Calculated properties

## pseudomorphic Cu film on V(110)
RPBE results
remark: the same calculation in r2SCAN+rVV10 missed its lab check on wetting
per-atom energy of deposited monolayer 1 relative to the unstrained bulk metal (negative if the film wets the substrate): -0.31 eV
layer-resolved formation energy per atom, ML 2, relative to unstrained bulk metal: -0.03 eV
layer-resolved formation energy per atom, ML 3, relative to unstrained bulk metal: 0.08 eV
formation energy of the first monolayer per unit area, from the bulk metal and the bare substrate: -0.77 J/m^2
E_b per atom at 1 ML vs. free atoms (positive = bound): 3.35 eV
E_buried − E_overlayer per film atom, for the first monolayer under the top substrate layer: 0.81 eV

## a-Ga2O3, Ga atom (neighbours O at 1.86, 1.88, 2.05 and 2.15 Å; H at 1.64 Å; nearest metal Ga at 3.07 Å; 1.64 Å from the defect) at an O vacancy holding one H (charge +1; as H on metal; the missing O was bonded to 3 Ga; nearest metals Ga at 1.8 Å, Ga at 1.8 Å, Ga at 2.6 Å, Ga at 3.1 Å and Ga at 3.4 Å)
LAK ΔSCF on r2SCAN geometries results
remark: not checked against measurements; a learned potential made the glass; without the cell's charged background, about 0.2 eV higher per unit of positive charge
gallium 2p core-level binding energy minus its mean value in the film without defects: 0.66 eV